formula & symmetry & system & method & remark & result \\
\hline
polar orthorhombic hafnia & Pca2$_{1}$, No. 29 & Y$_\text{Hf}$–La$_\text{Hf}$ pair, charge -1, spin 1/2, about C1 symmetry, nucleus: La with 8 O at 2.29 to 3.08 Å, part of the defect, 2.29 Å from the atom with the most spin & HSE06 & this charge is never the stable one; the electron may be partly the host's own; the isotropic part lacks core polarization & principal ¹³⁹La hyperfine coupling of smallest magnitude 92.1 MHz; intermediate-magnitude principal value of the ¹³⁹La hyperfine tensor 92.6 MHz; largest-magnitude principal value of the HFC tensor A(¹³⁹La) 259 MHz \\
c-boron nitride & - & Va$_\text{B}$–C$_\text{B}$ pair, charge 0, spin 1, about Cs symmetry, nucleus: B with 4 N at 1.51 to 1.58 Å, 3.04 Å from the atom with the most spin, mean of 2 alike & HSE06 & - & ¹¹B quadrupolar coupling constant C$_{Q}$ -0.46 MHz; EFG asymmetry (V$_{xx}$ − V$_{yy}$)/V$_{zz}$ 0.54; Voronoi atomic spin population ρ -0.008 electrons; s contribution to the site's PAW-sphere spin magnetisation -0.004 electrons; p-orbital spin population in the atom's PAW sphere -0.012 electrons \\
ZB indium phosphide & - & H$_\text{i}$–S$_\text{P}$ pair, charge 0, C3v symmetry, local vibrational mode: the 3rd highest of 4 found about its light atoms, 2-fold degenerate, in a phonon gap & r²SCAN & its lab check passed, but had no case like this; the structure may be metastable in r2SCAN & mode frequency (harmonic) 256 cm^-1; ω$_{harm}$ (64-site cell, 1 k-point) 255 cm^-1; harmonic LVM frequency with the defect's S as S-34 instead of S-32 250 cm^-1 \\
reaction MoCp(CO)2(NO)* → MoCp(CO)(NO)* + CO* on Mo(321) precovered with 6.6 CO per nm² & - & 1.67 nm² cell & RPBE//rev-vdW-DF2 & the saddle has no imaginary mode on a rigid slab & activation energy (E$_{a}$) relative to the adsorbed reactant state 0.17 eV; E$_{TS}$ − E(gas-phase reactant) -1.34 eV; transition-state energy relative to that on the clean surface, both referenced to the gas phase 1.47 eV \\
interstitial Rh atom in amorphous SiOC with 9% C and no H & - & mean over cells' lowest sites & r²SCAN & not checked against measurements; the glass is a bond-switching model; inside a band & (3+/2+) level relative to the valence band maximum -0.53 eV \\
gaseous WClBr2 & - & name: dibromochlorotungsten & G0W0@ωB97X-D3(BJ)//ωB97X-D3(BJ) & not checked against measurements & ionization energy of occupied level 13, counted from the highest, degenerate levels grouped 25.1 eV \\
In2O3 (Ia-3) with Ta on 1.56% of the In sites (4.8×10²⁰ cm⁻³) & - & periodic array of neutral dopants, site beside 6 O, at the undoped r2SCAN lattice, site symmetry 2, no spin-orbit coupling & TASK on r2SCAN geometries & the same calculation in HSE06 missed its lab check; another form is close in energy, and other methods may prefer it & E$_{F}$ − E$_{VBM}$ 3.752 eV; blue shift of the absorption edge 1.103 eV; optical m* for n-type carriers 0.401 m_0; ħω_p 1.81 eV \\
hydroxylated w-ZnO(0001) with a bridging OH coverage of 5.6 nm⁻² & - & surface Zn atom (bonded to 4 O; 1.3 Å below the adsorbate-free surface's top heavy atom; one of 3 alike) beside intact adsorbed Hf(NMe2)4, coverage 0.92 per nm² & HSE06 ΔSCF on r2SCAN+rVV10 geometries & its lab check passed, but had no case like this; the slab has an unscreened polarization field; the slab's own field lowers the top's lines by roughly 0.2 eV against the substrate's; a bond of the surface opens; less sure, as electrons probably drifted into a level that the hole pulls down & XPS chemical shift of Zn 2p3/2 from the substrate component 0.55 eV \\
Zr replacing Al near the interface of an amorphous ZrO$_{2}$ layer on amorphous Al$_{2}$O$_{3}$ & - & 0.8 Å into the amorphous Al2O3 from interface 1, at a site bonded to 5 O & HISS & one site in one model; includes a wider rearrangement of the stack; not converged with the cell's size; the same calculation in HSE06 missed its lab check & defect effective U parameter centered on charge state 0 0.38 eV \\
amorphous indium gallium zinc oxide with an atomic ratio of In:Ga:Zn = 1:3:6 & - & O atom (bonded to 2 Ga and 1 Zn; 3.79 Å from the defect) at interstitial H (charge -1; as H on metal; nearest metals Zn at 1.7 Å, Ga at 1.9 Å, Zn at 2.1 Å, Ga at 2.4 Å and Zn at 2.9 Å) & HSE06 on r2SCAN geometries & such values missed their lab check; a learned potential made the glass; usually not the lowest form at this charge & ¹⁷O C_Q 4.86 MHz \\
corundum (aluminum oxide) & - & Ir$_\text{i}$ center, charge 0, spin 1/2, about C1 symmetry, nucleus: O with 3 Al at 1.81 to 1.98 Å and 1 Ir at 2.05 Å, 2.05 Å from the atom with the most spin & HSE06 & this charge is never the stable one & ¹⁷O A$_{iso}$ -27.0 MHz; ¹⁷O anisotropic HFCC A$_{aniso}$ (A∥ = A$_{iso}$ + 2A_aniso) -10.0 MHz; C$_{Q}$(¹⁷O) 2.71 MHz; EFG asymmetry (V$_{xx}$ − V$_{yy}$)/V$_{zz}$ 0.83; Voronoi atomic spin population ρ 0.062 electrons; s contribution to the site's PAW-sphere spin magnetisation 0.003 electrons \\
transition state of the gas-phase ligand exchange Co(acac)2 + SiH2I2 → Co(acac)I + SiH2IOC(CH3)(CHC(CH3)(O)) & - & quartet path, step 2 of 2; acac: acetylacetonate & ωB97X-D3(BJ) & - & unsigned imaginary frequency ν$_{i}$ 29 cm^-1; Hirshfeld fragment charge (first reactant) 0.18 e; net spin population on the first reactant fragment 2.92 \\
surface reaction CH$_{3}$OH* → CH$_{3}$O* + H* on the (0001) face of ruthenium at an initial methylcyclopentadienyl (MeCp) coverage of 1.9 nm⁻² & - & 1.59 nm² cell & harmonic transition-state theory on optB88-vdW//rev-vdW-DF2 & the same calculation in rev-vdW-DF2 missed its lab check on clean surfaces' barriers & log10 of the forward rate constant in s⁻¹ at 200 °C 8.0; log10 of the forward rate constant in s⁻¹ at 300 °C 8.8; log10 of the forward rate constant in s⁻¹ at 400 °C 9.3; log10 k$_{b}$ (s⁻¹ per site, unit coverages) at 300 °C 1.8 \\
H-terminated GaN(000$\bar{1}$) & - & neutral Ca atom on Ga's site, H on three top atoms in four, 1.05 nm² cell & rev-vdW-DF2//r2SCAN+rVV10 & r2SCAN+rVV10 missed its lab check; may include the trapping of the dopant's carrier; the polar slab has an unscreened field & segregation energy, 6th atomic layer → 2nd atomic layer (negative = favourable) -0.57 eV \\
C-substituted BAs (F-43m, As-site dopant fraction 3.12%, dopant concentration 1.1×10²¹ cm⁻³) & - & periodic array of neutral dopants, at the undoped r2SCAN lattice, no spin-orbit coupling & TASK on r2SCAN geometries & the same calculation in HSE06 missed its lab check & optical hole mass with E$_{F}$ shifted rigidly in the undoped host bands to give the same hole count 0.311 m_0; unscreened Drude plasma frequency of the pure host with equivalent rigid-band hole doping 2.25 eV \\
the gas-phase ligand exchange SnCl2 + Si(CH3)3(N(CH3)2) → Sn(N(CH3)2)Cl + SiCl(CH3)3 & - & - & ωB97M-V//ωB97X-D3(BJ) & not checked against measurements & activation enthalpy at 298 K relative to the separated reactants on the singlet surface 48.6 kJ/mol \\
tetragonal BTO & P4mm, No. 99 & In$_\text{Ti}$ center & r²SCAN & the perfect host is probably unstable at 0 K & number of unpaired electrons (q = +1) 0.0; number of unpaired electrons (q = 0) 1; number of unpaired electrons (q = -1) 0.0 \\
HZO & Pc, No. 7 & Ta$_\text{Hf}$–C$_\text{O}$ pair, polar orthorhombic phase, Hf and Zr in alternate (001) planes, charge 0, spin 1/2, on the O site with 2 Hf and 1 Zr at a mean 2.11 Å, about C1 symmetry, nucleus: C with 1 Ta at 1.97 Å, 1 Hf at 2.23 Å and 1 Zr at 2.26 Å, part of the defect and with the most spin & PBEsol on HSE06 geometries & this charge is never the stable one & isotropic ¹³C hyperfine coupling constant 31.3 MHz; dipolar ¹³C hyperfine coupling constant T (A∥ = a$_{iso}$ + 2T) 48.4 MHz; Voronoi atomic spin population ρ 0.609 electrons \\
otherwise adsorbate-free β2(2×4) InAs(001) & - & reaction C2H5* + H* → C2H6(g) (recombinative desorption) at a threefold atom at the trench's edge and the dimer atom that it bears (In-C2H5 and As-H), 2.96 nm² cell & transition-state theory on rev-vdW-DF2//r2SCAN+rVV10 & r2SCAN+rVV10 missed its lab check on barriers; a higher saddle may lie on the way & log10 of k in 1/s for the activated step at a temperature of 400 °C 2.2; log10 of k in 1/s for the activated step at a temperature of 550 °C 4.2; log10 of k in 1/s for the activated step at a temperature of 700 °C 5.5 \\
m-zirconium dioxide & - & Se$_\text{O}$ center, on the O site with 3 Zr neighbours at a mean 2.09 Å, net spin 1 μB at charge +1 and 0 μB at charge 0 & HISS & it has rearranged away from the named sites; one charge is never the lowest (negative U); such barriers missed their lab check, and real ones can be far lower & Marcus barrier for electron capture in charge state +1 1.21 eV \\
a-InZnO (In:Zn = 5:1) & - & In atom (with a share of the trapped electrons; neighbours O at 2.05, 2.19 and 2.34 Å; nearest metal In at 2.97 Å; 2.4 Å from the defect) at interstitial H (charge -1; as a hydroxyl; nearest metals Zn at 2.2 Å, In at 2.4 Å, In at 2.5 Å, In at 2.7 Å and In at 3.1 Å) & HSE06 ΔSCF on r2SCAN geometries & not checked against measurements; a learned potential made the glass; the structure isn't a minimum in HSE06; it may ionize in a larger cell; metals trap two of the electrons, and in HSE06 such forms are almost never as stable as charge +1; includes a lasting rearrangement of the glass; without the cell's charged background, about 0.2 eV higher per unit of positive charge & In 3d BE shift vs. mean In BE of the defect-free film -0.30 eV \\
CaF$_{2}$(111) surface & - & reaction Ca(C2H5)2* → Ca vacancy + Ca(C2H5)2(g) at a top Ca atom (originally bonded to 7 F), 1.52 nm² cell & HSE06-D3(BJ)//r2SCAN+rVV10 & not checked against measurements & energy change on desorption of the etch product 5.71 eV \\
bare Ta(110) slab & - & surface Ta atom (bonded to 10 Ta, and to B and Cl of the adsorbate; 0.1 Å above the adsorbate-free surface's top heavy atom; Ta-Ta 2.77 to 3.38 Å, Ta-adsorbate B 2.59 Å, Ta-adsorbate Cl 2.66 Å) beside reacted BCl3 (split into BCl (on Ta) and 2 × Cl (on Ta)), coverage 0.81 per nm² & r2SCAN ΔSCF on r2SCAN+rVV10 geometries & its lab check passed, but had no case like this; other products may be lower & Ta 4f7/2 binding energy (referenced to the Fermi level, calibrated to one measured line) 22.13 eV; XPS chemical shift of Ta 4f7/2 from the substrate component 0.57 eV; Ta 4f7/2 XPS shift due to initial-state effects, measured from the substrate's own peak 0.67 eV; Ta 4f7/2 final-state shift vs. the substrate line -0.10 eV \\
MgCl2(10-14) & - & ligand transfer Cl* + BBr3 → Br* + BClBr2, which hands Br to a top Mg atom (originally bonded to 5 Cl), 1.56 nm² cell & HSE06-D3(BJ)//r2SCAN+rVV10 & not checked against measurements & binding energy of the reactant on the surface before reaction (negative if bound) -0.84 eV; energy of reaction between the separated reactants and the separated products -0.17 eV; energy of reaction from the isolated reactants to the adsorbed products, without desorption -0.63 eV; desorption energy of the gaseous reaction product 0.46 eV \\